First-principles data

intermediate in the aqueous cleavage of the Si-C bond of Si(OH)3-CH3 (a cluster model of a low-k organosilicate) by F⁻, 3 further explicit waters, etchant at 1 mol/L, associative path; at this point: adduct by B3LYP-D4/C-PCM => Si–C distance to the leaving group 1.880 Å, new Si–F bond length 1.800 Å, angle of the new bond relative to the bond to the leaving group 91 degrees
gaseous Si(vinyl)(NMe2)3 by PBE0-D3(BJ) => coordination bond length Si-C, central atom to ligand 1.865 Å, coordination bond length Si-N, central atom to ligand 1.720 Å, partial charge on the central Si from IAO population analysis 1.41 e, QTAIM atomic charge q(Si) at the central atom 3.09 e
the transition state of the gas-phase ligand exchange Ta(CH3)3Cl2 + SiH2Cl2 → Ta(CH3)2Cl3 + SiH2ClCH3, singlet path by ωB97X-D3(BJ) => incipient Si–C bond distance 2.45 Å, forming-bond Si-C Mayer BO 0.36
first transition state in the aqueous cleavage of the Si-C bond of Si(OSiH3)3-CH3 (a cluster model of a low-k organosilicate) by NH2O⁻, 3 further explicit waters, etchant at 1 mol/L, associative path; at this point: Si-O forms by B3LYP-D4/C-PCM => Si–C distance to the leaving group 1.851 Å, abs(ν_imag) 118 1/cm, Si···O distance for the bond being formed 2.513 Å, angle of the bond being formed to the leaving-group bond 81 degrees
gaseous SiPhCl2⁺, singlet, cation of: dichloro(phenyl)silicon by ωB97X-D3(BJ) => Si–C interatomic distance (central atom to ligand) 1.777 Å, Si–Cl interatomic distance (central atom to ligand) 1.963 Å, angle C-Si-Cl 122 degrees, θ(Cl–Si–Cl) 116 degrees
gaseous SiMeCl2⁻, singlet, anion of: dichloro(methyl)silicon by ωB97X-D3(BJ) => Si–C distance 1.921 Å, Si–Cl interatomic distance (central atom to ligand) 2.217 Å, angle C-Si-Cl 95 degrees, θ(Cl–Si–Cl) 98 degrees
gaseous Si(vinyl)F3⁻, doublet, anion of: trifluoro(vinyl)silane by ωB97X-D3(BJ) (remark: the ion is at best metastable) => Si–C interatomic distance (central atom to ligand) 1.751 Å, Si–F interatomic distance (central atom to ligand) 1.626 Å, smallest ∠(C–Si–F) 113 degrees, widest C–Si–F angle 119 degrees, narrowest F–Si–F angle 98 degrees, maximum F-Si-F angle 103 degrees
product complex for the gas-phase ligand-exchange reaction Ga(C2H5)3 + Si2H6 → GaH(C2H5)2 + CH3CH2SiH2SiH3, spin multiplicity 1 by ωB97X-D3(BJ) => separation of the silicon and carbon atoms between which the reaction forms a bond 1.87 Å, Si–C Mayer BO (bond made in the reaction) 1.10
the product complex of the gas-phase reaction RuCp2 + Si(CH3)(OSiH3)3 → Ru(CH3)Cp + Si(OSiH3)3(cyclo[CHCHCHCHCH]), singlet; second reactant: a molecular model of a methyl; surface modeled: a low-k organosilicate by ωB97X-D3(BJ) => separation of the silicon and carbon atoms between which the reaction forms a bond 1.86 Å, Si–C Mayer BO (bond made in the reaction) 1.07
transition state of the gas-phase reaction Al(CH3CH(CH3)O)(CH3)2 + cyclo[OSiH2OSiH2OSiH2] → Al(OSiH2OSiH2OSiH2CH3)(CH3CH(CH3)O)(CH3), singlet path; second reactant: a molecular model of a siloxane ring of three Si; surface modeled: silica by ωB97X-D3(BJ) => incipient Si–C bond distance 2.13 Å, forming-bond Si-C Mayer BO 0.68
gaseous SiMe by PBE0-D3(BJ) => coordination bond length Si-C, central atom to ligand 1.888 Å, partial charge on the central Si from IAO population analysis 0.27 e, QTAIM atomic charge q(Si) at the central atom 0.73 e
aqueous Si(OH)3-CH2Si(OH)3, before any attack on the bond shown by the dash by B3LYP-D4/C-PCM => Si–C distance to the leaving group 1.850 Å